At the LAK on r²SCAN geometries level, an O atom (bonded to 3 Zn; 3.39 Å from the defect) at an O vacancy holding two H (charge 0; as two H on metals; the missing O was bonded to 2 Ga and 1 Zn; nearest metals Zn at 1.8 Å, Ga at 2.0 Å, Ga at 2.2 Å, In at 3.6 Å and Zn at 3.7 Å) in melt-quenched amorphous InGaZnO4 (quench rate 270 K/ps) (remark: such values missed their lab check; a learned potential made the glass; includes a lasting rearrangement of the glass) shows a ¹⁷O quadrupole coupling constant (C_Q) of 5.40 MHz. At the PBE0-D3(BJ)/SMD//B3LYP-D4 level, the aqueous cleavage of the Si-O bond of Si(OH)3-OSiH3 (a cluster model of SiO2) by HF2⁻ (2 further explicit waters, etchant at 1 mol/L, an alternative to the lowest path found, associative path) (remark: this method missed its lab check) shows a Δ‡G at 25 °C (greatest increase from the reactants or any preceding local minimum) of 51.5 kJ/mol. According to PBE0-D3(BJ) on r²SCAN+rVV10 geometries, one CO2 molecule in non-crystalline SiO2 of normal mass density from a bond-switching simulation (most stable site in a single supercell, center 2.98 Å from the nearest unperturbed host atom, shortest guest–host distance d(O–O) = 2.85 Å) (remark: not checked against measurements; the glass is a bond-switching model) has a ΔE_sol (free gas → dissolved state, negative if exothermic) of -0.39 eV. According to r²SCAN with HSE06 band edges, Rh on In's site in bixbyite In2O3 (Ia-3) (on the 8a site with 6 O neighbours at a mean 2.18 Å) (remark: a further charge may be stable) has a lowest value of q among the stable charge states of 0.00 e. At the transition-state theory on HSE06-D3(BJ)//r²SCAN+rVV10 level, the reaction O-H* + Ru(EtCp)2 → O-Ru(EtCp)* + EtCpH (Ru(EtCp)2 = bis(ethylcyclopentadienyl)ruthenium) at a full inhibitor layer of butylphosphonic acid (bound by BuPO3H2 + OH* → PC4H10O3* + H2O; 1.4 per nm²) on amorphous WO3 with 4.1 OH per nm² (a model of tungsten's native oxide) (1.46 nm² cell, gas at 10 Pa) (remark: not checked against measurements; an upper limit; from a constrained structure, not a true saddle; one patch of a glass that a learned potential made; with estimated vibrations) shows a decadic logarithm of the reaction probability per incident molecule at 250 °C of -10.7. At the optB88-vdW//rev-vdW-DF2 level, CCC surface species on a TaSi2(10-12) slab with silicon termination (remark: the same calculation in rev-vdW-DF2 missed its lab check; the surface itself rearranges) shows a formation energy w.r.t. CH4(g) + H2(g) of 4.22 eV. At the a collision-limit estimate on ωB97M(2)//PBE0-D3(BJ) with Lindemann falloff level, the gas-phase reaction Cu(hfac)(vtms) → Cu(hfac) + vtms (hfac: hexafluoroacetylacetonate, vtms: vinyltrimethylsilane, SiC5H12) (remark: not checked against measurements) shows a log10 of an upper bound on the rate constant in s⁻¹ at 300 °C, in 100 Pa of N2 of 1.8. According to ωB97M-V//ωB97X-D3(BJ), gaseous ZrCl4(thf) (name: tetrachloro(tetrahydrofuran)zirconium) has a weight of Cl-centered 3p orbitals in the vertical-ionization hole orbital of 98 % and an rms radius of the hole orbital for vertical ionization of 2.2 Å. According to rev-vdW-DF2 on r²SCAN+rVV10 geometries, the reaction Si-O + HBr → Si-Br + H-O of one molecule with one Si-O bond in organosilicate glass (SiCOH) with CH3/Si = 2/3 (Si27C18O45H54 model) (attack on Si bonded to 3 O and 1 C, cleaving one 1.65 Å bond to O that bridges 2 Si at 127°, site chosen for low TS energy) (remark: the same calculation in r2SCAN+rVV10 missed its lab check on reaction energies; the glass is a bond-switching model) has a net reaction energy E_rxn (reference: molecule in vacuum and empty glass matrix, negative values favorable) of 0.16 eV. According to one-shot HSE06 on r²SCAN+rVV10 orbitals and geometries, an unsupported (100) nanosheet comprising 6 cationic layers of m-Hf0.5Zr0.5O2 (P21/c) (Hf/Zr alternating plane by plane, after adsorption of 2 H2O per side per 27 Å² cell) (remark: not checked against measurements; sensitive to the arrangement of H; the k-mesh can miss a band edge) has a bulk-referenced electron affinity (average of the two surfaces) of 2.04 eV. According to r²SCAN+rVV10, single Li atom on suspended single-layer 1H-MoTe2 with one V_Te in the top face (adsorbed from above) (remark: this method missed its lab check) has a height relative to the layer mid-plane (negative below) of 2.28 Å. According to RPBE, H at the Σ17 (410)[001] symmetric tilt grain boundary in fcc Cu (solute coverage 1.26 atoms/nm²) (remark: the same calculation in r2SCAN missed its lab check) has a solute segregation energy from its most stable site in bulk Cu to the most favourable segregation site (negative for exothermic segregation) of -0.22 eV. At the HSE06 hybrid DFT level, a Fe-on-Ti substitution (Fe_Ti) in anatase titania (charge +2, spin 2, about Cs symmetry, nucleus: O with 1 Fe at 1.83 Å and 2 Ti at 2.04 to 2.06 Å, 1.83 Å from the atom with the most spin, mean of 2 alike) (remark: a lower, rearranged state exists) shows a site-projected net spin of p character (PAW sphere) of 0.109 electrons. At the HSE06-D3(BJ)//r²SCAN+rVV10 level, the reaction O-H* + GaEt3 → O-GaEt2* + C2H6 (first ligand exchange) on hydroxylated monoclinic HfO2(-111), with 2.3 terminal OH and 2.3 bridging OH per nm² (1.31 nm² cell) (remark: r2SCAN+rVV10 missed its lab check on barriers; a higher saddle may lie on the way; other bonds change too) shows a ΔE‡ (from the adsorbed state) of 0.81 eV, an apparent barrier referenced to separated reactants of -0.89 eV and a reverse reaction barrier relative to the adsorbed product state of 0.94 eV. According to harmonic transition-state theory on r²SCAN+rVV10//rev-vdW-DF2, the elementary step SiCl2I* + * → SiClI* + Cl* on tetragonal MoSi2(112) with Si termination (remark: the same calculation in rev-vdW-DF2 missed its lab check on barriers; the saddle has no imaginary mode on a rigid slab) has a log10 k_fwd (s⁻¹) at 200 °C of 10.5, a log10 k_fwd (s⁻¹) at 300 °C of 10.8, a log10 k_fwd (s⁻¹) at 400 °C of 11.1 and a log10 kb (s⁻¹ per site, unit coverages) at 300 °C of 7.1. According to r²SCAN+rVV10, one Ne atom on free-standing graphene with a six-atom hole (one ring) whose 6 rim atoms each carry one H (TS geometry for crossing the membrane) has a distance from the centre plane of the sheet of 0.01 Å, an in-plane radial distance r from the defect center of 0.01 Å, a Bader charge on Ne of -0.03 e, a shortest distance between the guest Ne and the H atoms of the sheet of 1.91 Å, a hole enlargement (displacement away from the guest in the sheet plane, averaged over the nearest atoms) of 0.05 Å and a displacement of the most displaced sheet atom of 0.77 Å. According to r²SCAN on r²SCAN+rVV10 geometries, the 2H polytype of WS2 (P63/mmc) with phosphorus replacing 6.25% of the sulfur (2.3×10²¹ dopant atoms per cm³) (periodically doped bulk layered solid, neutral dopants, cell held at the pristine r2SCAN+rVV10 size and shape, no spin-orbit interaction) (remark: the same calculation in HSE06 missed its lab check) has a calculated Eg(doped) − Eg(undoped), taken between host-like band edges of -0.211 eV. According to ωB97M-V/SMD//B3LYP-D4, the aqueous cleavage of the Si-N bond of Si(NH2)3-NH2 (a cluster model of silicon nitride) by water (helped by H2PO4⁻) (3 further explicit waters, etchant at 1 mol/L, an alternative to the lowest path found, associative path) (remark: this method missed its lab check; ωB97M-V's Si-N barriers are far below those from measured etch rates) has a Δ‡G at 25 °C (greatest increase from the reactants or any preceding local minimum) of 33.5 kJ/mol. According to r²SCAN+SOC, YOsB2 (Pnma) (r2SCAN structure, axes b < a < c) has a Fermi velocity averaged over the Fermi surface of 1.87 ×10⁵ m/s. According to r²SCAN with HSE06 band edges, a P interstitial defect (P_i) in tetragonal magnesium fluoride (remark: a lower state may be missing) has a highest stable charge state of 5 e and a lowest value of q among the stable charge states of -3 e. At the LAK on r²SCAN geometries level, a Zn atom (neighbours O at 1.89, 1.93 and 1.99 Å; H at 1.81 Å; nearest metal Zn at 3.01 Å; 1.76 Å from the defect) at an O vacancy holding one H (charge -1; as H on metal; the missing O was bonded to 4 Zn; nearest metals Zn at 1.8 Å, Zn at 1.8 Å, Zn at 2.2 Å, Zn at 2.7 Å and Zn at 3.3 Å) in a-Ga-Zn-O (cation ratio Ga:Zn = 1:5) (remark: such values missed their lab check; a learned potential made the glass; metals trap two of the electrons, and in HSE06 such forms are almost never as stable as charge +1; the sign means little, as η is near 1) shows a zinc-67 quadrupolar coupling C_Q of -18.7 MHz and a quadrupolar asymmetry parameter ηQ of 0.95. At the B2GP-PLYP-D3(BJ)//ωB97X-D3(BJ) level, gaseous MoF2Cl2⁻ (quartet, anion of: dichlorodifluoromolybdenum) (remark: the doublet is spin-contaminated, so the true gap may differ much) shows an E_elec(S = 1/2) − E_elec(S = 3/2) of 0.54 eV. At the ωB97M-V//ωB97X-D3(BJ) level, gaseous PtF3 (name: platinum trifluoride) (remark: a ground state's spin is unsure) shows an E(cation, optimized) − E(cation, neutral geometry) of -0.34 eV. According to r²SCAN + defect scattering theory, interstitial S in Al (Fm-3m) has a Δρ0/c in the dilute limit of 4.60 μΩ cm per at.%.